Simulation summary

With HISS, we obtain for the copper tin antimonide CuSnSb2 in Cmmm (remark: without LO-TO splitting) a top optical phonon of 195 cm⁻¹.

Calculations on the tantalum tungsten molybdenum silicide TaWMo2Si8 in Pmmm with PET-OMat-S (machine-learned potential) (remark: without LO-TO splitting) yield a top optical phonon of 423 cm⁻¹.

Calculations on LuCu2 in Fd-3m with SevenNet-l3i5 (machine-learned potential) (remark: without LO-TO splitting) yield a top optical phonon of 222 cm⁻¹.

Calculations on the Mg-Zn-Cd-Al compound Mg4ZnCd3Al4 in P-43m with PBEsol (remark: without LO-TO splitting) yield a top optical phonon of 255 cm⁻¹.

With r2SCAN+D3(BJ), we obtain for Sb4S3SeTe2 in R3m (remark: without LO-TO splitting) a top optical phonon of 254 cm⁻¹.

Calculations on the gold tin antimonide AuSnSb in P3m1 with PET-MAD-S 1.6 (machine-learned potential) (remark: without LO-TO splitting) yield a top optical phonon of 142 cm⁻¹.

With HSE06, we obtain for Sr2Mn2OS2F2 in I4/mmm (remark: without LO-TO splitting) a top optical phonon of 493 cm⁻¹.

Calculations on MgHg2O3 in Pmm2 with PBEsol (remark: without LO-TO splitting) yield a top optical phonon of 556 cm⁻¹.

With r2SCAN, we obtain for the Ca-Ni-Li-Ga compound CaNiLiGa in R3m (remark: without LO-TO splitting) a top optical phonon of 408 cm⁻¹.

Calculations on the La-Sc-Cu compound La2ScCu in P4mm with PBEsol (remark: without LO-TO splitting) yield a top optical phonon of 165 cm⁻¹.

Calculations on AlB2P2As in Imm2 (under biaxial strain of +1% in the (100) plane) with PBEsol (remark: without LO-TO splitting) yield a top optical phonon of 680 cm⁻¹.

Calculations on ZnN6 in P21/c (+1.5% uniaxial strain along [010], other dimensions held) with PET-OMAD-S+D3(BJ) (machine-learned potential) (remark: without LO-TO splitting) yield a top optical phonon of 2276 cm⁻¹.

Calculations on K4SiGeSb4 in I222 with LDA (remark: without LO-TO splitting) yield a top optical phonon of 335 cm⁻¹.

With SOGGA11, we obtain for the Nb-Pt compound NbPt2 in Immm (under biaxial strain of -0.8% in the (001) plane) (remark: without LO-TO splitting) a top optical phonon of 190 cm⁻¹.

Calculations on the indium gallium aluminum oxide In2GaAlO6 in P-6m2 (under 20 GPa) with PBEsol (remark: without LO-TO splitting) yield a top optical phonon of 822 cm⁻¹.

With PET-OMat-S (machine-learned potential), we obtain for Sn4SSeTe2 in R3m (under biaxial strain of +3.6% in the (11-20) plane) (remark: doubtful: the cells may differ in a second way, such as a distortion that only some of them made, so their differences needn't come from the stated change; without LO-TO splitting) a top optical phonon of 187 cm⁻¹.

Calculations on LaThN2I in P21/m with HISS+SOC (remark: without LO-TO splitting) yield a top optical phonon of 631 cm⁻¹.

With PBEsol, we obtain for the cesium scandium sulfide CsScS2 in P63/mmc (-4.5% axial strain in the [1-100] direction) (remark: without LO-TO splitting) a top optical phonon of 370 cm⁻¹.

Calculations on CaCu2Si2N in I4/mmm with r2SCAN (remark: without LO-TO splitting) yield a top optical phonon of 995 cm⁻¹.

With MACE-MPA-0 (machine-learned potential), we obtain for the manganese nickel sulfide MnNi3S4 in P-43m (remark: without LO-TO splitting) a top optical phonon of 394 cm⁻¹.

Calculations on Ba2AgAuSb2 in Pc (-0.5% uniaxial strain along [100]) with PBEsol (remark: without LO-TO splitting) yield a top optical phonon of 167 cm⁻¹.

Calculations on NbP2 in C2/m with PBEsol (remark: without LO-TO splitting) yield a top optical phonon of 437 cm⁻¹.

With r2SCAN, we obtain for the La-Ni-Ga compound LaNiGa3 in I4mm (remark: without LO-TO splitting) a top optical phonon of 237 cm⁻¹.

Calculations on the tin lead silicide Sn2PbSi5 in P-42m (uniaxially strained by -2.25% along [001], zero transverse strain) with HSE06 (remark: without LO-TO splitting) yield a top optical phonon of 448 cm⁻¹.